Calculations on CuO₂Ru (space group No. 11) with r2SCAN+U yield a volume of 11 Å3/atom.
With r2SCAN+rVV10, we obtain for Bi₂Te₃Tl (space group No. 164) a majority-minus-minority spin polarisation of the current of 0.00 %, an rms Fermi velocity of 6.29 10⁵ m/s, a lowest plasma frequency ω_p along any direction of 2.72 eV, a resistivity–mean free path product of 22.1 10⁻¹⁶ Ω m², a (ρλ)_min (best transport axis) of 18.3 10⁻¹⁶ Ω m² and a ρ × λ (worst-case axis) of 38.3 10⁻¹⁶ Ω m².